Computed values

Formula & Space group & System & Method & Remark & Result \\
\hline
the reaction HCOOH* → HCO* + OH* on Ru(0001) & - & - & optB88-vdW//rev-vdW-DF2 & the same calculation in rev-vdW-DF2 missed its lab check & transition-state energy relative to the adsorbed reactant 0.25 eV; transition-state energy relative to the gas-phase reactant -0.61 eV \\
OH-terminated α-cristobalite SiO₂(101) bearing 4.9 single Si–OH groups per square nanometer & - & Hf atom (in C13H17HfO4; bonded to O and 6 C, and to 2 O of the surface) of the adsorbed product of the step O-Hf(MeCp)2(OMe)* + O3 → O-Hf(MeCp)(OMe)(MeCpO3)* (earlier: Hf(MeCp)2Me(OMe) binds at O-H and loses Me as CH4), coverage 0.61 × 10¹⁴ cm⁻² & PBEsol ΔSCF on r2SCAN+rVV10 geometries & its lab check passed, but had no case like this; its calibration, in a metal, may not carry over; the product may have lower forms; less sure for a transition metal in a compound & BE(Hf 4f7/2) relative to E_vac of the surface prior to adsorption (single-line experimental calibration) 21.65 eV \\
the reaction SiClCH3* → CH3* + SiCl* on Ni/Si-terminated NiSi(111) & - & - & harmonic transition-state theory on RPBE//rev-vdW-DF2 & - & log₁₀ of the forward rate constant kf (s⁻¹) at 200 °C -0.8; log₁₀ of the forward rate constant kf (s⁻¹) at 300 °C 1.5; log₁₀ of the forward rate constant kf (s⁻¹) at 400 °C 3.1; log10 of the reverse rate coefficient in s⁻¹ per surface site at 300 °C, for unit coverages of the reacting species -4.7 \\
Pr-doped m-HfO₂ (P21/c), 6.25 cat% Pr, with 1.56% compensating O vacancies & - & fully relaxed, single Hf₃₀Pr₂O₆₃ SQS & DFT (PBEsol) & not checked against measurements & pseudocubic short-axis length 5.122 angstrom; median of the three pseudocubic lattice parameters 5.213 angstrom; largest pseudocubic lattice parameter 5.287 angstrom \\
gas-phase reaction [Ba(OEt)2]2 → 2 Ba(OEt)2 & - & - & ωB97M(2)//PBE0-D3(BJ) & not checked against measurements & enthalpy of dissociation at 298 K 213.0 kJ mol⁻¹ \\
the aqueous cleavage of the Si-N bond of Si(NH2)2F-NHSiH3 (a cluster model of silicon nitride) by HF & - & 4 further explicit waters, etchant at 1 mol/L, associative path & ωB97M-V/SMD//B3LYP-D4 & this method missed its lab check; probably overstates the barrier, as another protonated group would leave first; ωB97M-V's Si-N barriers are far below those from measured etch rates & contribution of the gas-phase electronic energy to Δ‡G at T = 25 °C 84.1 kJ mol⁻¹; continuum solvation contribution to the Gibbs energy of activation at 25 °C -25.0 kJ mol⁻¹; zero-point vibrational energy (ZPVE) contribution to the Gibbs energy of activation at 25 °C -8.4 kJ mol⁻¹; ΔH‡_thermal (25 °C, excl. ZPE) -5.3 kJ mol⁻¹; −TΔS contribution to ΔG‡ at 25 °C 10.7 kJ mol⁻¹ \\
InAl₇N₈ (indium aluminum nitride) & Cm & Si_{N}, ordered alloy, Wyckoff position 2a, coordinated by 4 Al at an average distance of 1.94 Å & r2SCAN meta-GGA & - & nearest-neighbor Si-N distance (charge state +5) 1.87 angstrom; displacement of Si from the lattice site in charge state +5 1.60 angstrom; nearest-neighbor Si-Al distance (charge state +1) 2.31 angstrom; displacement of Si from the lattice site in charge state +1 0.16 angstrom; nearest-neighbor Si-Al distance (charge state 0) 2.29 angstrom; displacement of Si from the lattice site in charge state 0 0.14 angstrom \\
monoclinic HfO2 & P21/c & C on O's site, on the O site with 3 Hf neighbours at a mean 2.08 Å, net spin 1 μB at charge +5 and 0 μB at charge +4 & HSE06 hybrid DFT & it has rearranged away from the named sites; one charge is never the lowest (negative U); one vibration describes it poorly; from an extrapolated curve; such values missed their lab check & Huang-Rhys parameter for charge state +5, from the relaxed geometry of charge state +4 62 \\
niobium-doped 2H-WS₂ (P63/mmc) at a doping concentration of 2.3×10²¹ cm⁻³ (12.5% of W sites) & - & non-SOC calculation, bulk layered phase, ordered array of charge-neutral dopants, undoped lattice constants from r2SCAN+rVV10 & TASK on r2SCAN+rVV10 geometries & not checked against measurements & doping-induced valence band edge shift (aligned at the host cores) 0.246 eV; unfolded spectral weight of the valence band maximum 93 %; Nb contribution to the valence band maximum 12 %; EC(doped) − EC(undoped) with the host cores aligned 0.095 eV; unfolded spectral weight of the conduction band minimum 91 %; percentage contribution of niobium to the conduction band minimum (CBM) 2.0 % \\
Rh & Fm-3m & large two-dimensional adatom island on the (100) face, unreconstructed, Wulff construction at 0 K using steps along [010] and [011] & RPBE on rescaled PBEsol geometries & the same calculation in r2SCAN+rVV10 missed its lab check & greatest island width divided by narrowest island width 1.41; total length of steps along [010], normalized to the island perimeter 0.0 %; total length of steps along [011], normalized to the island perimeter 100 % \\
PtSi deposition on the Si-terminated (011) face of PtSi (indexed with b < a < c) by thermal ALD with successive exposures to Pt(C5H7O2)2 and SiH₄ & - & doses: 10 Pa for 2 s then 100 Pa for 10 s, with 5 s purges, acac: acetylacetonate & a mean-field microkinetic model on optB88-vdW//rev-vdW-DF2 (worse than guessing on published processes) & this model missed its lab check; the model has no sink for the precursor's carbon, so any that stays limits growth; saturation is unsure, as dense layers rebuild the surface; no growth of PtSi, with solid SiO2 favoured; that may be false, as this functional puts deposition too far uphill & net number of Pt atoms deposited per unit area per cycle at 100 °C 0.00 atoms/nm²; net number of Si atoms deposited per unit area per cycle at 100 °C 0.00 atoms/nm²; net number of Pt atoms deposited per unit area per cycle at 200 °C 0.00 atoms/nm²; net number of Si atoms deposited per unit area per cycle at 200 °C 0.00 atoms/nm²; net number of Pt atoms deposited per unit area per cycle at 400 °C 0.00 atoms/nm²; net number of Si atoms deposited per unit area per cycle at 400 °C 0.00 atoms/nm² \\
hydroxylated rutile SnO₂ (110) surface with terminal and bridging OH densities of 4.7 and 4.7 nm⁻² respectively & - & reaction O-H* + O-InMe2* → (O)2InMe* + CH4 (later ligand exchange; following O-H* + InMe3 → O-InMe2* + CH4; the grafted In is bonded to one O and one OH of the surface), periodic surface cell, 1.29 nm² & rev-vdW-DF2//r2SCAN+rVV10 & r2SCAN+rVV10 missed its lab check on barriers; sensitive to the slab's thickness & activation energy Ea 1.13 eV; backward barrier from the adsorbed products 1.63 eV \\
bromine-terminated silicon (100) in the 2×1 reconstruction (one Br at each end of every dimer) & - & one impact of a neutral 15 eV Ar atom, incident along the normal, aimed at a point 0.1 Å from the middle of the widest gap between the top atoms, on a line that passes 1.90 Å from Si 1.2 Å below the top and 0.15 Å from Si 2.5 Å below the top, slab at 0 K, depths below the host's highest atom, negative above it & r2SCAN molecular dynamics & one trajectory, not a mean & nearest-neighbor distance dNN of the projectile at 1.3 fs 3.91 angstrom; nearest-neighbor distance dNN of the projectile at 8.9 fs 3.44 angstrom; nearest-neighbor distance dNN of the projectile at 16.6 fs 3.05 angstrom; nearest-neighbor distance dNN of the projectile at 24.4 fs 2.77 angstrom; nearest-neighbor distance dNN of the projectile at 32.5 fs 2.64 angstrom; nearest-neighbor distance dNN of the projectile at 40.8 fs 2.70 angstrom \\
SiO₂/Si(110) interface & - & O atom (bonded to 2 Si at 1.56 to 1.83 Å with an angle of 173°; 3.6 Å from the defect's centre; 3.5 Å into the amorphous SiO2 from the interface) at an O dangling bond (backed by one Si) (charge -1; 5.8 Å into the amorphous SiO2 from the interface) in a stack & HSE06 hybrid DFT & one small model of the interface; atoms move off their sites & ground-state intrinsic atomic orbital (IAO) charge on the oxygen atom -0.94 e \\
Cu & Fm-3m & freestanding 1.86-nm-thick (111)-oriented thin film, 9 atomic planes, ordered array of 9 O adatoms per nm² on the upper surface, at 300 K, current flow in the [1-21] direction & r2SCAN meta-GGA & not checked against measurements; magnetic here, unlike the bulk, perhaps spuriously; functionals differ widely on its moments & ballistic conductance per unit width G/W 21.6 G₀/nm; ballistic conductance per unit cross-sectional area 0.902 ×10¹⁵ S/m²; bulk-normalized ballistic conductance per area 0.799; CRTA conductivity divided by the bulk value at identical τ 0.609; majority-spin fraction of the ballistic conductance 52 %; ballistic conductance normalised by that of the bare film for the same transport direction 0.819 \\
the reaction Ti(N(CH3)2)2(Cp)* → Ti(N(CH3)2)2* + (Cp)* on Al-terminated γ-TiAl(110) & - & - & harmonic transition-state theory on RPBE//rev-vdW-DF2 & the saddle has no imaginary mode on a rigid slab; DFT didn't follow the whole path & log₁₀ of the forward rate constant kf (s⁻¹) at 200 °C 2.6; log₁₀ of the forward rate constant kf (s⁻¹) at 300 °C 4.8; log₁₀ of the forward rate constant kf (s⁻¹) at 400 °C 6.3 \\
gaseous W(OH)4 & - & name: tetrahydroxotungsten & ωB97M-V//ωB97X-D3(BJ) & - & relative electronic energy of the triplet (singlet = 0) 0.38 eV \\
α-Zr & P63/mmc & - & PBEsol + Boltzmann transport with electron-phonon scattering & the same calculation in r2SCAN missed its lab check on Hall coefficients for a constant mean free path & weak-field ordinary Hall coefficient at 295 K with the magnetic field along the a axis -2.15 ×10⁻¹⁰ m³/C; ordinary part of the weak-field Hall coefficient at 295 K for H//c (RH < 0 if electron-like) 3.93 ×10⁻¹⁰ m³/C; direction-averaged initial slope dρ_H/dB of the ordinary Hall resistivity at 295 K (negative if electron-like) -0.123 ×10⁻¹⁰ m³/C \\
CH₃CH₂OH* → CH₃CH₂O* + H* on Ir(111) already carrying 11.6 × 10¹⁴ F adatoms/cm² & - & cell cross-section 1.03 nm^2 & optB88-vdW//rev-vdW-DF2 & not checked against measurements & reaction energy for separately adsorbed reactants and products 0.72 eV \\
clean α-Al₂O₃(0001) & - & surface O atom (bonded to 2 Al, and to Si of the adsorbate; 0.3 Å above the adsorbate-free surface's top heavy atom) beside intact adsorbed SiF4, coverage 0.73 × 10¹⁴ cm⁻² & PBEsol ΔSCF on r2SCAN+rVV10 geometries & its lab check passed, but had no case like this; partly dissociated, with a bond stretched by over 18%; a bond of the surface opens & BE(O 1s) relative to E_vac of the surface prior to adsorption (single-line experimental calibration) 537.66 eV; O 1s CLS relative to the substrate component 2.19 eV \\
InGaZnO₄ quenched into the amorphous state at 270 K ps⁻¹ & - & Zn atom (bonded to 3 O; to 4 O without the defect; 2.49 Å from the defect) at an O vacancy (charge 0; the missing O was bonded to 1 In, 1 Ga and 2 Zn; nearest metals Ga at 1.7 Å, In at 1.8 Å, Zn at 2.5 Å, Zn at 2.6 Å and Ga at 3.4 Å) & r2SCAN meta-GGA & not checked against measurements; a learned potential made the glass; with the core hole its sign may differ & Zn 1s XPS binding energy shift (initial-state approximation) referenced to the mean of all Zn sites in the defect-free film 1.08 eV; initial-state contribution to the Zn 1s binding energy shift, referenced to the same atom with no defect present 0.79 eV \\
reaction MoOCl(OH)(g) + e⁻ → MoO(OH)(g) + Cl⁻(g) & - & - & PBE0-D3(BJ)//ωB97X-D3(BJ) & not checked against measurements & 0 K thermochemical threshold energy 0.78 eV \\
H-covered 4H-SiC(0001) surface with steps one bilayer high & - & reaction Al(CH3)3(g) + H* → Al(CH3)2* + CH4(g) (exchange with a surface group; the two bonds swap partners) at a surface C atom at a step's edge, periodic surface cell, 2.62 nm² & transition-state theory on r2SCAN+rVV10 & not checked against measurements & log10 of the reaction rate per free site in s⁻¹ from the gas at 1 Torr and 1100 °C -4.1; log10 of the reaction rate per free site in s⁻¹ from the gas at 1 Torr and 1350 °C -3.3; log10 of the reaction rate per free site in s⁻¹ from the gas at 1 Torr and 1600 °C -2.6; log10 k (s⁻¹) for barrier crossing from the adsorbed state, 1100 °C 6.0; log10 k (s⁻¹) for barrier crossing from the adsorbed state, 1350 °C 7.0 \\
clean W(110) & - & Mo(CO)6 adsorbed on a full inhibitor layer of benzotriazole (bound by benzotriazole → C6H5N3*; 2.0 per nm²), simulation cell cross-section 1.48 nm² & transition-state theory on r2SCAN+rVV10 & not checked against measurements; with estimated vibrations & log10(k_des/s⁻¹) for molecular desorption at 150 °C 11.9 \\
gaseous trimethylarsine (AsMe3) & - & As atom (bonded to 3 C), free molecule & r2SCAN ΔSCF on r2SCAN+rVV10 geometries & its lab check passed, but lacked some of these elements; its calibration, in a metal, may not carry over & As 3d5/2 binding energy (referenced to the vacuum level, calibrated to one measured line) 47.71 eV \\
single silicon vacancy near the boundary between SiO₂ and (001) Si₀.₇₅Ge₀.₂₅ epitaxially strained to Si & - & z = 0.6 Å into Si₀.₇₅Ge₀.₂₅, with z = 0 at interface 2, site surrounded by 2 O and 2 Si nearest neighbours & r2SCAN meta-GGA & one site in one model; includes a wider rearrangement of the stack; not converged with the cell's size; the same calculation in HSE06 missed its lab check & effective Hubbard correlation energy U of the defect at charge 0 1.54 eV; effective Hubbard correlation energy U of the defect at charge -1 -0.81 eV \\
the gas-phase reaction [Hf(NCO)4]2 → 2 Hf(NCO)4 & - & - & ωB97M(2)//PBE0-D3(BJ) & not checked against measurements & enthalpy of dissociation at 298 K 114.4 kJ mol⁻¹ \\
Si0.5Ge0.5(100), with OH on each dimer's Si and H on its Ge, on alternate sides of the row & - & reaction Ge-H* + aniline → Ge-NHPh* + H2, simulation cell cross-section 1.22 nm² & r2SCAN+rVV10 & one random arrangement of the alloy & H-H separation at the saddle point (bond formed in the reaction) 1.67 angstrom; N–Ge separation at the saddle point for the bond that forms 2.12 angstrom; dTS(Ge–H) of the bond cleaved in the reaction 2.30 angstrom; dTS(N–H) of the bond cleaved in the reaction 1.04 angstrom; TS imaginary frequency (lower bound) 253 cm^-1 \\
amorphous Al₂O₃ film on a β-Ga₂O₃(-201) substrate & - & Al atom (bonded to 4 O at 1.74 to 1.77 Å; 4.8 Å into the amorphous Al2O3 from the interface) in a stack & HSE06 ΔSCF & atoms' shifts narrowly missed their lab check; one small model of the interface; the glass has partly ordered; the frozen core made Al's shifts 12% off in test molecules & Al 2p BE shift (reference: mean peak position inside the amorphous Al₂O₃ film) -0.34 eV \\
dissociative attachment of a free electron to IrO₂H₂ (gas phase, products IrO₂H⁻ and H) & - & - & CCSD(T)//ωB97X-D3(BJ) & not checked against measurements; some of this molecule's thresholds have a large triples correction & 0 K thermochemical threshold energy -0.08 eV \\
reaction Mo((CH3)3CN)2(N(CH3)2)(NH2)* → Mo((CH3)3CN)2(HN(CH3)2)(NH)* on Mo/N-terminated β-Mo2N(001) & - & - & optB88-vdW//rev-vdW-DF2 & this method puts whole depositions too far uphill & reaction energy for separately adsorbed reactants and products 1.54 eV \\
otherwise hydrogen-covered germanium (001)-(2×1) surface & - & reaction SiHCl3(g) → SiCl3* + H* (dissociative adsorption) at the two atoms of one dimer (bare Ge and bare Ge), periodic surface cell, 2.56 nm² & r2SCAN+rVV10 & - & R(Si-Ge) in the transition-state geometry, new bond 2.87 angstrom; R(H-Ge) in the transition-state geometry, new bond 1.81 angstrom; TS bond length of the Si–H bond that is cleaved 1.59 angstrom; lower bound on ν_imag at the transition state 97 cm^-1 \\